Simulation summary

[rMS-RPBEl] tetragonal Cu1 Mg2 Pd1 (space group P4/mmm): ΔE_f = -0.4 eV per atom
[DFT (PBEsol)] TaW2Mo2C5 (space group P3m1): resistivity ρ at 300 K = 21 μΩ·cm
[AM05] cubic B1 Hf1 Pt3 (space group Pm-3m): softest optical mode frequency at q = 0 (negative if unstable) = -112.5 cm-1
[DFT (r2SCAN)] hexagonal As2 Ba2 Cu1 Ni1 (space group P-6m2) (remark: doubtful): intraband plasma frequency ω_p (E ∥ c) = 0.202 eV